r2SCAN meta-GGA run on Sr₃Ag₄Ge₂ (C2/m, No. 12) finished: modulus of rigidity = 20.2 GPa, Young modulus = 52.9 GPa, lateral contraction ratio ν = 0.31, mass density = 5.90 g/cc, inverse volume compressibility = 44.1 GPa, AU = 0.56
r2SCAN meta-GGA run on Cr₂RuN (R3m, No. 160) finished: bulk modulus B = 213 GPa
r2SCAN shifted to the HSE06 gap run on Ce₃AlVS₇ (P6₃, No. 173) finished: refractive index in the long-wavelength limit = 2.44, high-frequency dielectric constant = 5.96, real refractive index (589 nm) = 2.59, birefringence in the long-wavelength limit = 0.001, birefringence at 589 nm = 0.007, direct-transition absorption onset at α = 1 × 10⁴ cm⁻¹ = 2.53 eV
r2SCAN meta-GGA run on VCoNi2 (Amm2) finished: modulus of rigidity = 104 GPa, Young modulus = 270 GPa, lateral contraction ratio ν = 0.30, mass density = 8.66 g/cc, inverse volume compressibility = 219 GPa, AU = 0.25